{"compound": "gaseous V(NEtMe)4", "system": "name: tetrakis(ethylmethylamido)vanadium", "method": "ωB97M-V//ωB97X-D3(BJ)", "V 3d share of the orbital emptied by vertical ionization [%]": 92, "C 2p share of the orbital emptied by vertical ionization [%]": 4, "root-mean-square radius of the orbital emptied by vertical ionization [Å]": 1.1}
{"compound": "gaseous V(NH2)4", "system": "name: tetraamidovanadium", "method": "ωB97M-V//ωB97X-D3(BJ)", "V 3d share of the orbital emptied by vertical ionization [%]": 90, "H 1s share of the orbital emptied by vertical ionization [%]": 7, "root-mean-square radius of the orbital emptied by vertical ionization [Å]": 1.0}
{"compound": "gaseous VO(OMe)2", "system": "name: dimethoxooxovanadium", "method": "ωB97M-V//ωB97X-D3(BJ)", "V 3d share of the orbital emptied by vertical ionization [%]": 73, "V 4s share of the orbital emptied by vertical ionization [%]": 13, "O 2p share of the orbital emptied by vertical ionization [%]": 11, "root-mean-square radius of the orbital emptied by vertical ionization [Å]": 1.2}
{"compound": "gaseous V(SH)3", "system": "name: tris(sulfanyl)vanadium", "method": "ωB97M-V//ωB97X-D3(BJ)", "remark": "spin-contaminated", "V 3d share of the orbital emptied by vertical ionization [%]": 84, "S 3p share of the orbital emptied by vertical ionization [%]": 7, "V 4s share of the orbital emptied by vertical ionization [%]": 7, "root-mean-square radius of the orbital emptied by vertical ionization [Å]": 1.1}
{"compound": "gaseous VF4", "system": "name: vanadium tetrafluoride", "method": "ωB97M-V//ωB97X-D3(BJ)", "remark": "a structure keeps a stray imaginary mode", "V 3d share of the orbital emptied by vertical ionization [%]": 69, "F 2p share of the orbital emptied by vertical ionization [%]": 25, "share of the orbital emptied by vertical ionization that lies outside the free atoms' occupied shells [%]": 6, "root-mean-square radius of the orbital emptied by vertical ionization [Å]": 1.1}
{"compound": "gaseous VOF2", "system": "name: difluorooxovanadium", "method": "ωB97M-V//ωB97X-D3(BJ)", "V 3d share of the orbital emptied by vertical ionization [%]": 74, "V 4s share of the orbital emptied by vertical ionization [%]": 11, "F 2p share of the orbital emptied by vertical ionization [%]": 7, "O 2p share of the orbital emptied by vertical ionization [%]": 4, "root-mean-square radius of the orbital emptied by vertical ionization [Å]": 1.1}
{"compound": "gaseous VI2", "system": "name: vanadium diiodide", "method": "ωB97M-V//ωB97X-D3(BJ)", "remark": "spin-contaminated", "V 3d share of the orbital emptied by vertical ionization [%]": 67, "V 4s share of the orbital emptied by vertical ionization [%]": 22, "I 5p share of the orbital emptied by vertical ionization [%]": 10, "root-mean-square radius of the orbital emptied by vertical ionization [Å]": 1.4}